DFT results

FeO3Zn2 (Cmc2_1), element: Fe; PBEsol+U+V; mean Hubbard parameter U from linear-response calculations: 6.93 eV; average metal–ligand intersite Hubbard V from linear response: 1.09 eV; d-orbital contribution to the valence band maximum from PBEsol+U+V: 26 %
Cl3FeOZn (Pmm2), element: Fe; PBEsol+U+V; mean Hubbard parameter U from linear-response calculations: 5.77 eV; average metal–ligand intersite Hubbard V from linear response: 0.71 eV; d-orbital contribution to the valence band maximum from PBEsol+U+V: 4 %
KLaTc2O6 (Pmma), element: Tc; PBEsol+U+V; mean Hubbard parameter U from linear-response calculations: 4.98 eV; average metal–ligand intersite Hubbard V from linear response: 1.23 eV; d-orbital contribution to the valence band maximum from PBEsol+U+V: 35 %
Fe2Li3O5 (C2/m), element: Fe; PBEsol+U+V; mean Hubbard parameter U from linear-response calculations: 6.47 eV; average metal–ligand intersite Hubbard V from linear response: 1.11 eV; d-orbital contribution to the valence band maximum from PBEsol+U+V: 13 %